{"formula": "cubic Ag3KS2", "sg": "Fd-3m, No. 227", "xc": "DFT-HSE06", "calculated least direct gap [eV]": 2.34}
{"formula": "CsAsO2", "sg": "Cc", "xc": "DFT-HSE06", "calculated least direct gap [eV]": 4.26}
{"formula": "monoclinic Ba2CeLi2O5", "sg": "C2/m, No. 12", "xc": "DFT-r2SCAN", "calculated least direct gap [eV]": 2.52}
{"formula": "orthorhombic AgCuSe", "sg": "Cmcm, No. 63", "xc": "DFT-HSE06", "calculated least direct gap [eV]": 0.96, "density [g/cm³]": 6.57, "energy above competing phases [meV/atom]": 7, "lab value": "AgCuSe (eucairite): density = 7.7 g/cm³"}
{"formula": "tetragonal N2SiZn", "sg": "I-42d, No. 122", "xc": "DFT-HSE06", "calculated least direct gap [eV]": 4.76}
{"formula": "palmierite-type K2O8S2Sr", "xc": "DFT-r2SCAN", "calculated least direct gap [eV]": 6.83}
{"formula": "rhombohedral F6RbSb", "sg": "R-3, No. 148", "xc": "DFT-HSE06", "calculated least direct gap [eV]": 7.78}
{"formula": "TiSnO4", "sg": "Pc", "xc": "DFT-HSE06", "calculated least direct gap [eV]": 3.74}
{"formula": "orthorhombic Cl2I2LaO12Y3", "sg": "P2_12_12, No. 18", "xc": "DFT-r2SCAN", "calculated least direct gap [eV]": 3.50}
{"formula": "monoclinic ClNbO2", "sg": "P2_1/m, No. 11", "xc": "DFT-HSE06", "calculated least direct gap [eV]": 4.12}
{"formula": "monoclinic LiP3Zn4", "sg": "Cm, No. 8", "xc": "DFT-HSE06", "calculated least direct gap [eV]": 1.72}
{"formula": "Ca3AsN", "sg": "Pnma", "xc": "r²SCAN+rVV10", "calculated least direct gap [eV]": 1.23}